Calculated properties

Task: estimate the r²SCAN result for a Zn atom (bonded to 4 O; 3.60 Å from the defect) at interstitial H (charge -1; as H on metal; nearest metals Zn at 1.7 Å, Zn at 1.7 Å, Zn at 2.6 Å, In at 2.6 Å and In at 3.3 Å) in In-Zn-O in the amorphous phase (In:Zn at. ratio 1:5) (remark: not checked against measurements; a learned potential made the glass; usually not the lowest form at this charge; without the cell's charged background, about 0.2 eV higher per unit of positive charge; with the core hole its sign may differ).
Answer: initial-state zinc 1s core-electron binding energy minus its mean value in the film without defects 0.26 eV and initial-state Zn 1s core-level shift (CLS) from the same atom's binding energy in the pristine structure 0.05 eV

Q: What does r²SCAN give for a Zn atom (bonded to 4 O; 2.56 Å from the defect) at interstitial H (charge -1; as a hydroxyl; nearest metals Zn at 2.3 Å, Zn at 2.4 Å, Zn at 2.6 Å, Ga at 2.6 Å and Zn at 2.6 Å) in Ga-Zn-O in the amorphous phase (Ga:Zn at. ratio 1:5) (remark: not checked against measurements; a learned potential made the glass; metals trap two of the electrons, and in HSE06 such forms are almost never as stable as charge +1; includes a lasting rearrangement of the glass; without the cell's charged background, about 0.2 eV higher per unit of positive charge; with the core hole its sign may differ)?
A: The initial-state zinc 1s core-electron binding energy minus its mean value in the film without defects is -0.22 eV and the initial-state Zn 1s core-level shift (CLS) from the same atom's binding energy in the pristine structure is -0.58 eV.

Task: estimate the r²SCAN result for a Zn atom (neighbours O at 1.93, 2.01 and 2.02 Å; H at 1.65 Å; nearest metal Zn at 2.98 Å; 1.65 Å from the defect) at an O vacancy with one H 4.0 Å away (charge +1; as H on metal; the missing O was bonded to 1 In and 2 Zn; the metals nearest to the vacant site are Zn at 1.8 Å, In at 2.2 Å, Zn at 2.3 Å, In at 2.8 Å and Ga at 3.1 Å) in InGaZnO4 (amorphous, quench rate = 270 K/ps) (remark: not checked against measurements; a learned potential made the glass; includes a lasting rearrangement of the glass; without the cell's charged background, about 0.2 eV higher per unit of positive charge; with the core hole its sign may differ).
Answer: initial-state zinc 1s core-electron binding energy minus its mean value in the film without defects 0.64 eV and initial-state Zn 1s core-level shift (CLS) from the same atom's binding energy in the pristine structure 0.31 eV

Task: estimate the r²SCAN result for a Zn atom (bonded to 4 O; 2.86 Å from the defect) at an O vacancy (charge +2; the missing O was bonded to 1 In and 3 Zn; nearest metals Zn at 2.0 Å, Zn at 2.0 Å, In at 2.4 Å, Zn at 2.5 Å and Zn at 2.9 Å) in amorphous In-Ga-Zn-O (In:Ga:Zn = 1:3:6) (remark: not checked against measurements; a learned potential made the glass; without the cell's charged background, about 0.2 eV higher per unit of positive charge; with the core hole its sign may differ).
Answer: initial-state zinc 1s core-electron binding energy minus its mean value in the film without defects 0.22 eV and initial-state Zn 1s core-level shift (CLS) from the same atom's binding energy in the pristine structure -0.02 eV

Task: estimate the r²SCAN result for a Zn atom (bonded to 5 O; 3.99 Å from the defect) at an O vacancy (charge 0; the missing O was bonded to 3 In; nearest metals In at 1.6 Å, In at 2.0 Å, In at 2.4 Å, Zn at 3.1 Å and In at 3.5 Å) in In-Zn-O in the amorphous phase (In:Zn at. ratio 2:1) (remark: not checked against measurements; a learned potential made the glass; with the core hole its sign may differ).
Answer: initial-state zinc 1s core-electron binding energy minus its mean value in the film without defects 0.30 eV and initial-state Zn 1s core-level shift (CLS) from the same atom's binding energy in the pristine structure 0.14 eV

Task: estimate the r²SCAN result for a Zn atom (bonded to 4 O; to 5 O without the defect; 3.80 Å from the defect) at interstitial H (charge -1; as a hydroxyl; nearest metals Zn at 2.4 Å, Zn at 2.4 Å, In at 2.6 Å, In at 2.7 Å and Zn at 2.7 Å) in In-Zn-O in the amorphous phase (In:Zn at. ratio 1:2) (remark: not checked against measurements; a learned potential made the glass; it may ionize in a larger cell; metals trap two of the electrons, and in HSE06 such forms are almost never as stable as charge +1; includes a lasting rearrangement of the glass; without the cell's charged background, about 0.2 eV higher per unit of positive charge; with the core hole its sign may differ).
Answer: initial-state zinc 1s core-electron binding energy minus its mean value in the film without defects 0.52 eV and initial-state Zn 1s core-level shift (CLS) from the same atom's binding energy in the pristine structure 0.77 eV

Q: What does r²SCAN give for a Zn atom (bonded to 4 O; 3.24 Å from the defect) at interstitial H (charge -1; as a hydroxyl; nearest metals Zn at 2.2 Å, Zn at 2.5 Å, Ga at 2.7 Å, Ga at 2.8 Å and Ga at 3.0 Å) in Ga-Zn-O in the amorphous phase (Ga:Zn at. ratio 1:1) (remark: not checked against measurements; a learned potential made the glass; metals trap two of the electrons; without the cell's charged background, about 0.2 eV higher per unit of positive charge; with the core hole its sign may differ)?
A: The initial-state zinc 1s core-electron binding energy minus its mean value in the film without defects is -0.02 eV and the initial-state Zn 1s core-level shift (CLS) from the same atom's binding energy in the pristine structure is 0.08 eV.

Q: What does r²SCAN give for a Zn atom (bonded to 3 O and 1 H; to 4 O without the defect; 1.69 Å from the defect) at an O vacancy holding one H (charge +1; as H on metal; the missing O was bonded to 2 Ga and 1 Zn; nearest metals Zn at 1.7 Å, Ga at 1.8 Å, Ga at 3.1 Å, Ga at 3.3 Å and Ga at 3.3 Å) in amorphous Ga-Zn oxide (Ga:Zn = 2:1) (remark: not checked against measurements; a learned potential made the glass; without the cell's charged background, about 0.2 eV higher per unit of positive charge; with the core hole its sign may differ)?
A: The initial-state zinc 1s core-electron binding energy minus its mean value in the film without defects is 0.45 eV and the initial-state Zn 1s core-level shift (CLS) from the same atom's binding energy in the pristine structure is 0.52 eV.

Task: estimate the r²SCAN result for a Zn atom (bonded to 4 O; 3.93 Å from the defect) at an O vacancy (charge +2; the missing O was bonded to 1 Ga and 3 Zn; nearest metals Ga at 1.8 Å, Zn at 2.2 Å, Zn at 2.3 Å, Zn at 2.3 Å and Zn at 3.1 Å) in Ga-Zn-O in the amorphous phase (Ga:Zn at. ratio 1:2) (remark: not checked against measurements; a learned potential made the glass; without the cell's charged background, about 0.2 eV higher per unit of positive charge; with the core hole its sign may differ).
Answer: initial-state zinc 1s core-electron binding energy minus its mean value in the film without defects 0.90 eV and initial-state Zn 1s core-level shift (CLS) from the same atom's binding energy in the pristine structure 0.39 eV

Task: estimate the r²SCAN result for a Zn atom (neighbours O at 1.91, 1.98, 2.00 and 2.10 Å; nearest metal In at 3.00 Å) in amorphous In-Ga-Zn-O (In:Ga:Zn = 10:1:1) (defect-free, melt-quenched sample 7) (remark: not checked against measurements; a learned potential made the glass).
Answer: initial-state zinc 1s core-electron binding energy minus its mean value in the film without defects 0.04 eV

Task: estimate the r²SCAN result for a Zn atom (bonded to 4 O; 3.85 Å from the defect) at an O vacancy holding two H (charge 0; as two H on metals; the missing O was bonded to 4 In; nearest metals In at 2.2 Å, In at 2.3 Å, In at 2.4 Å, In at 2.8 Å and Zn at 3.0 Å) in amorphous In-Ga-Zn-O (In:Ga:Zn = 2:1:3) (remark: not checked against measurements; a learned potential made the glass; with the core hole its sign may differ).
Answer: initial-state zinc 1s core-electron binding energy minus its mean value in the film without defects -0.51 eV and initial-state Zn 1s core-level shift (CLS) from the same atom's binding energy in the pristine structure 0.07 eV

Q: What does r²SCAN give for a Zn atom (with a share of the trapped electrons; neighbours O at 1.97, 2.05 and 2.07 Å; nearest metal Zn at 2.50 Å; 1.58 Å from the defect) at an O vacancy with one H 2.9 Å away (charge -1; as H on metal; the missing O was bonded to 4 Zn; the metals nearest to the vacant site are Zn at 1.1 Å, Zn at 1.6 Å, Zn at 2.2 Å, Zn at 3.2 Å and Zn at 3.3 Å) in amorphous In-Ga-Zn-O (In:Ga:Zn = 1:1:4) (remark: not checked against measurements; a learned potential made the glass; metals trap two of the electrons, and in HSE06 such forms are almost never as stable as charge +1; includes a lasting rearrangement of the glass; without the cell's charged background, about 0.2 eV higher per unit of positive charge; with the core hole its sign may differ)?
A: The initial-state zinc 1s core-electron binding energy minus its mean value in the film without defects is 0.59 eV and the initial-state Zn 1s core-level shift (CLS) from the same atom's binding energy in the pristine structure is 0.80 eV.

Q: What does r²SCAN give for a Zn atom (bonded to 4 O; 2.95 Å from the defect) at interstitial H (charge -1; as a hydroxyl; nearest metals In at 2.6 Å, Zn at 2.7 Å, In at 2.7 Å, Zn at 2.9 Å and Zn at 2.9 Å) in amorphous In-Zn oxide (In:Zn = 1:3) (remark: not checked against measurements; a learned potential made the glass; it may ionize in a larger cell; metals trap two of the electrons, and in HSE06 such forms are almost never as stable as charge +1; includes a lasting rearrangement of the glass; without the cell's charged background, about 0.2 eV higher per unit of positive charge; with the core hole its sign may differ)?
A: The initial-state zinc 1s core-electron binding energy minus its mean value in the film without defects is 0.38 eV and the initial-state Zn 1s core-level shift (CLS) from the same atom's binding energy in the pristine structure is 0.54 eV.

Task: estimate the r²SCAN result for a Zn atom (bonded to 4 O; 3.59 Å from the defect) at an O vacancy with one H 3.6 Å away (charge -1; as H on metal; the missing O was bonded to 1 Ga and 3 Zn; the metals nearest to the vacant site are Zn at 1.2 Å, Ga at 1.6 Å, Zn at 2.4 Å, Ga at 3.0 Å and Ga at 3.5 Å) in amorphous In-Ga-Zn oxide (In:Ga:Zn = 1:3:2) (remark: not checked against measurements; a learned potential made the glass; metals trap two of the electrons, and in HSE06 such forms are almost never as stable as charge +1; without the cell's charged background, about 0.2 eV higher per unit of positive charge; with the core hole its sign may differ).
Answer: initial-state zinc 1s core-electron binding energy minus its mean value in the film without defects -0.55 eV and initial-state Zn 1s core-level shift (CLS) from the same atom's binding energy in the pristine structure -0.42 eV

Task: estimate the r²SCAN result for a Zn atom (bonded to 4 O; 2.46 Å from the defect) at an O vacancy (charge +2; the missing O was bonded to 2 Ga and 1 Zn; nearest metals Ga at 2.2 Å, Zn at 2.5 Å, Ga at 2.9 Å, Ga at 3.0 Å and Ga at 3.2 Å) in amorphous In-Ga-Zn oxide (In:Ga:Zn = 1:4:1) (remark: not checked against measurements; a learned potential made the glass; includes a lasting rearrangement of the glass; without the cell's charged background, about 0.2 eV higher per unit of positive charge; with the core hole its sign may differ).
Answer: initial-state zinc 1s core-electron binding energy minus its mean value in the film without defects 0.13 eV and initial-state Zn 1s core-level shift (CLS) from the same atom's binding energy in the pristine structure -0.11 eV

Task: estimate the r²SCAN result for a Zn atom (neighbours O at 1.94, 1.99, 2.02 and 2.08 Å; nearest metal Ga at 3.08 Å; 3.8 Å from the defect) at an O vacancy (charge +2; the missing O was bonded to 1 In, 2 Ga and 1 Zn; nearest metals In at 2.0 Å, Ga at 2.0 Å, Zn at 2.2 Å, Ga at 2.4 Å and Ga at 3.4 Å) in amorphous In-Ga-Zn oxide (In:Ga:Zn = 2:3:1) (remark: not checked against measurements; a learned potential made the glass; includes a lasting rearrangement of the glass; without the cell's charged background, about 0.2 eV higher per unit of positive charge; with the core hole its sign may differ).
Answer: initial-state zinc 1s core-electron binding energy minus its mean value in the film without defects 0.06 eV and initial-state Zn 1s core-level shift (CLS) from the same atom's binding energy in the pristine structure 0.60 eV

Q: What does r²SCAN give for a Zn atom (bonded to 4 O; 3.91 Å from the defect) at an O vacancy (charge +2; the missing O was bonded to 3 In and 1 Zn; nearest metals Zn at 2.1 Å, In at 2.5 Å, In at 2.6 Å, In at 2.8 Å and Zn at 3.1 Å) in amorphous In-Ga-Zn-O (In:Ga:Zn = 5:1:3) (remark: not checked against measurements; a learned potential made the glass; includes a lasting rearrangement of the glass; without the cell's charged background, about 0.2 eV higher per unit of positive charge; with the core hole its sign may differ)?
A: The initial-state zinc 1s core-electron binding energy minus its mean value in the film without defects is -0.06 eV and the initial-state Zn 1s core-level shift (CLS) from the same atom's binding energy in the pristine structure is -0.35 eV.

Q: What does r²SCAN give for a Zn atom (bonded to 4 O; 3.29 Å from the defect) at interstitial H (charge -1; as a hydroxyl; nearest metals Zn at 2.4 Å, Zn at 2.5 Å, Zn at 2.6 Å, Zn at 2.7 Å and In at 2.8 Å) in amorphous In-Ga-Zn-O (In:Ga:Zn = 1:1:2) (remark: not checked against measurements; a learned potential made the glass; it may ionize in a larger cell; metals trap two of the electrons, and in HSE06 such forms are almost never as stable as charge +1; without the cell's charged background, about 0.2 eV higher per unit of positive charge; with the core hole its sign may differ)?
A: The initial-state zinc 1s core-electron binding energy minus its mean value in the film without defects is -0.10 eV and the initial-state Zn 1s core-level shift (CLS) from the same atom's binding energy in the pristine structure is 0.10 eV.

Q: What does r²SCAN give for a Zn atom (bonded to 4 O; to 3 O without the defect; 3.31 Å from the defect) at an O vacancy (charge +2; the missing O was bonded to 3 In; nearest metals In at 2.4 Å, In at 2.5 Å, In at 3.0 Å, Zn at 3.1 Å and In at 3.2 Å) in amorphous In-Ga-Zn-O (In:Ga:Zn = 3:1:1) (remark: not checked against measurements; a learned potential made the glass; without the cell's charged background, about 0.2 eV higher per unit of positive charge; with the core hole its sign may differ)?
A: The initial-state zinc 1s core-electron binding energy minus its mean value in the film without defects is 0.04 eV and the initial-state Zn 1s core-level shift (CLS) from the same atom's binding energy in the pristine structure is -0.15 eV.

Q: What does r²SCAN give for a Zn atom (bonded to 4 O; 3.28 Å from the defect) at an O vacancy holding one H (charge +1; as H on metal; the missing O was bonded to 1 In and 3 Zn; nearest metals In at 1.8 Å, Zn at 2.1 Å, Zn at 2.3 Å, Zn at 3.1 Å and Zn at 3.3 Å) in In-Zn-O in the amorphous phase (In:Zn at. ratio 1:1) (remark: not checked against measurements; a learned potential made the glass; includes a lasting rearrangement of the glass; without the cell's charged background, about 0.2 eV higher per unit of positive charge; with the core hole its sign may differ)?
A: The initial-state zinc 1s core-electron binding energy minus its mean value in the film without defects is 0.05 eV and the initial-state Zn 1s core-level shift (CLS) from the same atom's binding energy in the pristine structure is 0.05 eV.

Task: estimate the r²SCAN result for a Zn atom (bonded to 4 O; 3.30 Å from the defect) at interstitial H (charge +1; as a hydroxyl; nearest metals Zn at 2.6 Å, In at 2.7 Å, In at 3.0 Å, In at 3.0 Å and In at 3.0 Å) in amorphous In-Ga-Zn-O (In:Ga:Zn = 2:1:1) (remark: not checked against measurements; a learned potential made the glass; includes a lasting rearrangement of the glass; without the cell's charged background, about 0.2 eV higher per unit of positive charge; with the core hole its sign may differ).
Answer: initial-state zinc 1s core-electron binding energy minus its mean value in the film without defects -0.35 eV and initial-state Zn 1s core-level shift (CLS) from the same atom's binding energy in the pristine structure -0.15 eV

Task: estimate the r²SCAN result for a Zn atom (bonded to 4 O; 3.81 Å from the defect) at interstitial H (charge -1; as a hydroxyl; nearest metals Zn at 2.6 Å, In at 2.6 Å, In at 2.9 Å, In at 2.9 Å and In at 3.0 Å) in amorphous In-Ga-Zn-O (In:Ga:Zn = 2:1:2) (remark: not checked against measurements; a learned potential made the glass; it may ionize in a larger cell; metals trap two of the electrons, and in HSE06 such forms are almost never as stable as charge +1; without the cell's charged background, about 0.2 eV higher per unit of positive charge; with the core hole its sign may differ).
Answer: initial-state zinc 1s core-electron binding energy minus its mean value in the film without defects 0.08 eV and initial-state Zn 1s core-level shift (CLS) from the same atom's binding energy in the pristine structure -0.02 eV